Computed values

Formula	Case	Method	Remark	E(relaxed slab) + E(departed species at rest) − E(initial slab) − E(free projectile) [eV]
silicon (100) (clean p(2×2) buckled-dimer starting surface, added chlorine coverage 10.2 nm⁻²)	one impact of a neutral 50 eV Ar atom, incident along the normal, aimed at a point 0.1 Å from the middle of the widest gap between the top atoms, trajectory axis 0.29 Å from Cl sitting 1.1 Å below the top and 0.60 Å from Si sitting 3.0 Å below the top, slab temperature 0 K	r2SCAN+rVV10 on r2SCAN geometries	not checked against measurements; the slab is thin for this impact; not converged with the k-mesh; one trajectory, not a mean	11.08